Computed values

formula  case  functional  remark  stable charge state q at E_F = E_V (GaN) [e]  stable charge state at the CBM of GaN [e]
Si DB backed by three N atoms near the GaN(1-100)/Si3N4 interface  4.5 Å deep in a-Si3N4, measured from interface 1  TASK  one site in one model; shallow levels aren't counted  1  -1